Computed values

Formula  System  Theory  Remark  Result
adsorbed SiFCH$_{3}$ on the Si-terminated (011) facet of IrSi (axes chosen so that b < a < c)  -  rev-vdW-DF2  -  minimum adsorbate–surface Si–Ir distance 2.34 Å; internal C-H bond length of the adsorbate 1.10 Å; internal C-Si bond length of the adsorbate 1.87 Å; internal Si-F bond length of the adsorbate 1.62 Å
Si2H6 adsorbed on Ir(111) precovered with 11.6 F per nm²  1.03 nm² cell  rev-vdW-DF2  a pose with a barely broken bond is lower; an adsorbate has partly split; an adsorbed state may be short-lived; it may split as it lands  minimum adsorbate–surface Si–Ir distance 2.42 Å; minimum adsorbate–surface H–Ir distance 1.64 Å; length of the longest Si-H bond within the adsorbed species 1.82 Å; d_Si–Si of the adsorbed species 2.73 Å